DFT results

NaSnN (space group R3m, no. 160) by r²SCAN+rVV10 -> shear modulus 31 GPa, Young modulus 78 GPa
alpha-mercuric sulfide (space group P3₁21, no. 152) by r²SCAN -> shear modulus 11 GPa, Young modulus 28 GPa
LaRhC (space group P4₂/mmc, no. 131) by r²SCAN -> shear modulus 42 GPa, Young modulus 113 GPa
Pd₅BH₄ (space group C2/m, no. 12) by r²SCAN -> shear modulus 30 GPa, Young modulus 84 GPa
La₃BiO (space group Pm3̄m, no. 221) by r²SCAN+rVV10 -> shear modulus 29 GPa, Young modulus 77 GPa
Co4Cr2O9 (space group P-3c1) by r²SCAN -> shear modulus 147 GPa, Young modulus 372 GPa
BaYbFe₆Pt₂Sb₂₄ (space group R3̄, no. 148) by r²SCAN -> shear modulus 66 GPa, Young modulus 160 GPa
Al₂BiP (space group I4̄2d, no. 122) by r²SCAN+rVV10 -> shear modulus 37 GPa, Young modulus 94 GPa
LiAl₅S₈ (space group P4₃32, no. 212) by r²SCAN -> shear modulus 50 GPa, Young modulus 127 GPa
Ca₂TaNbN₄ (space group P2/m, no. 10) by r²SCAN -> shear modulus 153 GPa, Young modulus 368 GPa
MgZr₄N₆ (space group C2/m, no. 12) by r²SCAN -> shear modulus 116 GPa, Young modulus 290 GPa
Ti2TaC3 (space group P-3m1) by r²SCAN -> shear modulus 217 GPa, Young modulus 520 GPa
Sc₃O₄ (space group Fd3̄m, no. 227) by PBEsol -> shear modulus 57 GPa, Young modulus 154 GPa
BONH₂ (space group Pna2₁, no. 33) by r²SCAN -> shear modulus 73 GPa, Young modulus 170 GPa
2H-copper scandium oxide by r²SCAN+U -> shear modulus 47 GPa, Young modulus 128 GPa
W₅B₄C₃ (space group R3m, no. 160) by r²SCAN -> shear modulus 267 GPa, Young modulus 645 GPa